{"formula": "alpha-Al2O3", "sg": "R-3c", "case": "Ca on Al's site next to interstitial Cu, charge -1, spin 1/2, about C3 symmetry, nucleus: O with 3 Al at 1.79 to 1.88 Å and 1 Cu at 2.10 Å, 2.46 Å from the atom with the most spin, mean of 3 alike", "xc": "HSE06", "remark": "this charge is never the stable one", "¹⁷O HFC principal value Aii (lowest in magnitude) [MHz]": -151, "¹⁷O principal hyperfine coupling constant (middle by magnitude) [MHz]": -151, "¹⁷O HFC principal value Aii (greatest in magnitude) [MHz]": -194, "core-polarisation term of the isotropic ¹⁷O HFCC [MHz]": 9.13}
{"formula": "β-Ga2O3", "sg": "C2/m", "case": "Ca_Ga–Hf_Ga center, charge +1, spin 1/2, on the Ga site with 6 O at a mean 2.00 Å and the Ga site with 6 O at a mean 2.00 Å, about C1 symmetry, nucleus: O with 3 Ga at 1.84 to 1.97 Å, 2.77 Å from the atom with the most spin", "xc": "HSE06", "¹⁷O HFC principal value Aii (lowest in magnitude) [MHz]": -2.46, "¹⁷O principal hyperfine coupling constant (middle by magnitude) [MHz]": -2.74, "¹⁷O HFC principal value Aii (greatest in magnitude) [MHz]": -37.9, "core-polarisation term of the isotropic ¹⁷O HFCC [MHz]": 9.79}
{"formula": "monoclinic ZrO2", "sg": "P2_1/c", "case": "Co_Zr center, charge -2, spin 3/2, about C1 symmetry, nucleus: O with 2 Zr at 1.97 to 2.09 Å and 1 Co at 2.06 Å, 2.06 Å from the atom with the most spin", "xc": "HSE06", "¹⁷O HFC principal value Aii (lowest in magnitude) [MHz]": -9.63, "¹⁷O principal hyperfine coupling constant (middle by magnitude) [MHz]": -11.0, "¹⁷O HFC principal value Aii (greatest in magnitude) [MHz]": -17.2, "core-polarisation term of the isotropic ¹⁷O HFCC [MHz]": 1.53}
{"formula": "monoclinic HfO2", "sg": "P2_1/c", "case": "Ti_Hf–O_i center, charge -1, spin 1/2, about C1 symmetry, nucleus: O with 3 Hf at 2.05 to 2.10 Å, 4.43 Å from the atom with the most spin", "xc": "HSE06", "remark": "this charge is never the stable one", "¹⁷O HFC principal value Aii (lowest in magnitude) [MHz]": -2.03, "¹⁷O principal hyperfine coupling constant (middle by magnitude) [MHz]": -2.17, "¹⁷O HFC principal value Aii (greatest in magnitude) [MHz]": -11.3, "core-polarisation term of the isotropic ¹⁷O HFCC [MHz]": 2.40}
{"formula": "hafnon (HfSiO4)", "case": "Fe_Hf center, charge +1, spin 7/2, about C1 symmetry, nucleus: O with 1 Si at 1.63 Å, 1 Fe at 2.03 Å and 1 Hf at 2.13 Å, 2.03 Å from the atom with the most spin", "xc": "HSE06", "¹⁷O HFC principal value Aii (lowest in magnitude) [MHz]": -4.53, "¹⁷O principal hyperfine coupling constant (middle by magnitude) [MHz]": -6.14, "¹⁷O HFC principal value Aii (greatest in magnitude) [MHz]": -13.7, "core-polarisation term of the isotropic ¹⁷O HFCC [MHz]": 2.48}
{"formula": "MgO", "sg": "Fm-3m", "case": "Os on Mg's site, charge +3, spin 3/2, about Oh symmetry, nucleus: O with 1 Os at 1.96 Å and 5 Mg at 2.17 to 2.33 Å, 1.96 Å from the atom with the most spin, mean of 6 alike", "xc": "HSE06", "¹⁷O HFC principal value Aii (lowest in magnitude) [MHz]": 5.13, "¹⁷O principal hyperfine coupling constant (middle by magnitude) [MHz]": -7.77, "¹⁷O HFC principal value Aii (greatest in magnitude) [MHz]": -7.77, "core-polarisation term of the isotropic ¹⁷O HFCC [MHz]": 5.63}
{"formula": "anatase (TiO2)", "case": "F_O–Mg_Ti center, charge 0, spin 1/2, about C2v symmetry, nucleus: O with 2 Ti at 2.07 Å and 1 Mg at 2.17 Å, with the most spin", "xc": "HSE06", "remark": "this charge is never the stable one", "¹⁷O HFC principal value Aii (lowest in magnitude) [MHz]": 80.9, "¹⁷O principal hyperfine coupling constant (middle by magnitude) [MHz]": 82.9, "¹⁷O HFC principal value Aii (greatest in magnitude) [MHz]": -310, "core-polarisation term of the isotropic ¹⁷O HFCC [MHz]": 112}